Calculated properties

| compound | space group | case | lab value | method | remark | enthalpy of formation [eV per atom] |
|---|---|---|---|---|---|---|
| NiCu2Al | P2/m | - | - | DFT (PBE) | - | -0.2 |
| CaMnSbBr | Pmm2 | - | - | DFT (PBEsol) | not the ground state | -0.6 |
| Sr2ZrRuO6 | C2/m | - | - | WC | doubtful: it includes the strain energy of another functional's geometry | -2.8 |
| PbSi5C5Sn | Cm | - | - | PW91 | doubtful: it includes the strain energy of another functional's geometry | 0.4 |
| Tm3Nd9Fe2Bi4 | Pm | - | - | DFT (PBE) | - | -0.4 |
| Cd3Se2Te | P3m1 | - | - | DFT (PBEsol) | - | -0.5 |
| cubic perovskite calcium stannate | - | - | - | SCAN | - | -2.4 |
| CrZn3As2Cl2 | Cmm2 | - | - | r2SCAN+rVV10 | doubtful: it includes the strain energy of another functional's geometry | -0.5 |
| GeBi2In2Te7 | P-3m1 | - | - | DFT-LDA | doubtful: it includes the strain energy of another functional's geometry | -0.2 |
| VTaSi4 | Amm2 | - | - | DFT (PBEsol) | - | -0.4 |
| LiPtAgGa | F-43m | - | - | PET-OMAD-S (machine-learned potential) | - | -0.4 |
| BiCoS3 | P4mm | - | - | rev-vdW-DF2 | - | -0.3 |
| ScIn2AlO6 | R3 | - | - | DFT (PBEsol) | - | -2.5 |
| alpha-cristobalite germanium dioxide | P41212 | - | GeO2 (amorphous): formation enthalpy -539.39 kJ/mol (298 K) | DFT (r2SCAN) | doubtful: it includes the strain energy of another functional's geometry | -1.7 |
| Ru4SiGe3 | R3 | - | - | AM05 | doubtful: it includes the strain energy of another functional's geometry | -0.4 |
| Y3Sc2AlN6 | P3m1 | P3m1 order with 7% unlike pairs | - | DFT-LDA | doubtful: it includes the strain energy of another functional's geometry | -1.9 |
| SnSi2Ge3 | P3m1 | - | - | PBE+SOC | doubtful: it includes the strain energy of another functional's geometry | 0.1 |
| NaPS3 | C2/m | - | - | PET-OMat-S (machine-learned potential) | - | -0.6 |
| Lu4O3S3 | Cm | - | - | RPBE | doubtful: it includes the strain energy of another functional's geometry | -2.6 |
| HfSn2GeO8 | Cmm2 | - | - | DFT (PBE) | - | -2.1 |
| In2GaAlO6 | R3 | - | - | vdW-DF-cx | doubtful: it includes the strain energy of another functional's geometry | -2.2 |
| Sr2ZrNbO6 | Pmm2 | - | - | MACE-MPA-0 (machine-learned potential) | - | -3.1 |
| PbSn4SeTe4 | I4mm | - | - | PET-MAD-S 1.6 (machine-learned potential) | - | -0.3 |
| Fe3TlSe3 | P63/m | - | - | PW91 | doubtful: it includes the strain energy of another functional's geometry | -0.3 |